Simulation summary

Task: estimate the r²SCAN result for LuCuB5O10 (No. 72).
Answer: nearest neighbours (B–O) 1.34 Å, nearest neighbours (Cu–O) 1.97 Å and nearest neighbours (Lu–O) 2.22 Å

Q: What does r²SCAN give for ThFePN (No. 129)?
A: The formation energy is -1.32 eV per atom.

Q: What does r²SCAN give for Sr2PdAu3Sn4 (No. 115)?
A: The electrons per atom (filled shells, Sn 5p) is 3.1 and the band centre from the Fermi level (filled shells, Sn 5p) is -3.00 eV.

Task: estimate the r²SCAN result for Ca2TeO5 (No. 15).
Answer: elastic constant (C44) 46.4 GPa, elastic constant (C55) 91.0 GPa, elastic constant (C66) 71.9 GPa, elastic constant (C15) 4.3 GPa, elastic constant (C25) 3.5 GPa and elastic constant (C35) -21.7 GPa